DFT results

1. the reaction CH3CH2CH2CH3* → CH3CH2CH2CH2* + H* on Mo/Si-terminated tetragonal MoSi2(110): harmonic transition-state theory on optB88-vdW//rev-vdW-DF2 (remark: the same calculation in rev-vdW-DF2 missed its lab check on barriers) log₁₀ of the forward rate constant k_f (s⁻¹) at 200 °C 2.1, log₁₀ of the forward rate constant k_f (s⁻¹) at 300 °C 3.9, log₁₀ of the forward rate constant k_f (s⁻¹) at 400 °C 5.2, base-10 logarithm of the per-site reverse rate constant in s⁻¹ at 300 °C and unit coverages 5.7, common logarithm of the reaction probability per molecule striking the surface from the gas at 300 °C -7.0
2. the reaction SiBr2Cl* → SiBr2* + Cl* on Si-terminated tetragonal WSi2(112): harmonic transition-state theory on optB88-vdW//rev-vdW-DF2 (remark: the same calculation in rev-vdW-DF2 missed its lab check on barriers) log₁₀ of the forward rate constant k_f (s⁻¹) at 200 °C 9.1, log₁₀ of the forward rate constant k_f (s⁻¹) at 300 °C 9.7, log₁₀ of the forward rate constant k_f (s⁻¹) at 400 °C 10.1, base-10 logarithm of the per-site reverse rate constant in s⁻¹ at 300 °C and unit coverages 6.2
3. the reaction EtCpH* → (EtCp)* + H* on Ir(111), EtCpH: 1-ethylcyclopentadiene: harmonic transition-state theory on RPBE//rev-vdW-DF2 log₁₀ of the forward rate constant k_f (s⁻¹) at 200 °C 6.8, log₁₀ of the forward rate constant k_f (s⁻¹) at 300 °C 8.0, log₁₀ of the forward rate constant k_f (s⁻¹) at 400 °C 8.8, base-10 logarithm of the per-site reverse rate constant in s⁻¹ at 300 °C and unit coverages 3.9, common logarithm of the reaction probability per molecule striking the surface from the gas at 300 °C -6.0
4. reaction MoCp(CO)2(NO)* + H* → Mo(CO)2(NO)* + CpH* on Mo(110): harmonic transition-state theory on optB88-vdW//rev-vdW-DF2 (remark: the same calculation in rev-vdW-DF2 missed its lab check on barriers; only an estimate, as no saddle converged) 200 °C forward rate constant per site at unit coverages, log10(k/s⁻¹) -22.9, 300 °C forward rate constant per site at unit coverages, log10(k/s⁻¹) -16.4, 400 °C forward rate constant per site at unit coverages, log10(k/s⁻¹) -11.8, base-10 logarithm of the per-site reverse rate constant in s⁻¹ at 300 °C and unit coverages -8.2
5. Co–F bond cleavage CoF* → Co* + F* on the Co/Si-terminated (100) face of CoSi: harmonic transition-state theory on optB88-vdW//rev-vdW-DF2 (remark: the same calculation in rev-vdW-DF2 missed its lab check on barriers; the saddle has no imaginary mode on a rigid slab) log₁₀ of the forward rate constant k_f (s⁻¹) at 200 °C 8.6, log₁₀ of the forward rate constant k_f (s⁻¹) at 300 °C 9.3, log₁₀ of the forward rate constant k_f (s⁻¹) at 400 °C 9.9, base-10 logarithm of the per-site reverse rate constant in s⁻¹ at 300 °C and unit coverages 9.0
6. NH2* -> NH* + H* on IrSi(011) with Si termination, in the b < a < c setting: harmonic transition-state theory on r²SCAN+rVV10//rev-vdW-DF2 (remark: the same calculation in rev-vdW-DF2 missed its lab check on barriers) log₁₀ of the forward rate constant k_f (s⁻¹) at 200 °C -3.7, log₁₀ of the forward rate constant k_f (s⁻¹) at 300 °C -0.9, log₁₀ of the forward rate constant k_f (s⁻¹) at 400 °C 1.0, base-10 logarithm of the per-site reverse rate constant in s⁻¹ at 300 °C and unit coverages 7.5
7. elementary step IrH(PF3)* → Ir(PF3)* + H* at the Al/Ir-terminated (110) surface of IrAl: harmonic transition-state theory on optB88-vdW//rev-vdW-DF2 (remark: the same calculation in rev-vdW-DF2 missed its lab check on barriers) log₁₀ of the forward rate constant k_f (s⁻¹) at 200 °C 9.1, log₁₀ of the forward rate constant k_f (s⁻¹) at 300 °C 9.9, log₁₀ of the forward rate constant k_f (s⁻¹) at 400 °C 10.4, base-10 logarithm of the per-site reverse rate constant in s⁻¹ at 300 °C and unit coverages 10.8
8. reaction cod* → cyclo[CH2CH2CHCHCH2CHCHCH]* + H* on Cu(111), cod: 1,5-cyclooctadiene: harmonic transition-state theory on rev-vdW-DF2 (remark: this method missed its lab check on barriers) log₁₀ of the forward rate constant k_f (s⁻¹) at 200 °C 3.4, log₁₀ of the forward rate constant k_f (s⁻¹) at 300 °C 5.0, log₁₀ of the forward rate constant k_f (s⁻¹) at 400 °C 6.1, base-10 logarithm of the per-site reverse rate constant in s⁻¹ at 300 °C and unit coverages 8.3, common logarithm of the reaction probability per molecule striking the surface from the gas at 300 °C -5.5